DFT results

* Mn₅Co₆Si(001) in Immm, #71, 11.9 Å thick film: DFT (PBEsol) work function 4.89 eV
* Cr₂AgS₄(001) in C2/m, #12, 15.8 Å thick film: DFT (LDA) work function 5.23 eV
* TiW(110) in Cmme, #67, 7.7 Å thick film: DFT (r2SCAN) work function 3.87 eV
* RbMnVCl₆(112̄0) in P312, #149, 9.5 Å thick film: DFT (LDA) (remark: doubtful: the cells may differ in a second way, such as a distortion that only some of them made, so their differences needn't come from the stated change) work function 5.36 eV
* Sc2Cu2Zn in P4/mbm, (100) surface, 10.5 Å film: DFT (r2SCAN) work function 3.20 eV
* Ni5SnAs2 in Immm, (001) surface, 16.7 Å film: DFT (r2SCAN) work function 5.06 eV
* LaRuIrB2 in I-4m2, (100) surface, 3.9 Å film: r²SCAN+SOC work function 4.65 eV
* InGaTe₂, neutral point defect Te_Ga in a sheet, supercell size: 36 atoms: DFT (LDA) (remark: doubtful) work function 4.62 eV